monoclinic ordered Sc$_{0.5}$In$_{0.5}$N (space group C2/m, monoclinic) / HSE06 / calculated bandgap 2.32 eV
NaTh3 (space group Pm-3m) / r²SCAN+SOC / calculated bandgap 0.00 eV
w-BN(11-20) slab, t$_{film}$ = 5.1 Å / HSE03 / calculated bandgap 5.10 eV; vs expt.: bulk BN (h-BN, P63/mmc): band gap 6.1 eV
wurtzite CdSe (space group P63mc), (10-10) surface, 3.7 Å film / HSE06@PBE / calculated bandgap 2.54 eV; vs expt.: bulk CdSe (hexagonal, P63mc): band gap 1.7 eV